First-principles data

When substitutional B in diamond cubic Si in Fd-3m (charge -1, Td symmetry, local vibrational mode: the only one, 3-fold degenerate) is calculated with PBEsol at r2SCAN's lattice, the harmonic wavenumber (64-site cell, one k-point) is 622 cm-1.